Simulation summary

According to HSE06-D3(BJ) on r2SCAN+rVV10 geometries, a bilayer of α-In2Se3-type In2S3 (fourfold side down) on α-In2Se3-type In2S3 (fourfold side up) in AcBbA AbBcA stacking (anion sites in capitals, lowest plane first, at a biaxial strain of -2%) (remark: not checked against measurements; a layer's own planes slip at some shifts, so it may keep its form only by symmetry; sensitive to the layer spacing, which this method didn't relax) has a total energy with respect to the AcBbA BcCaB configuration of 118.14 meV per unit cell.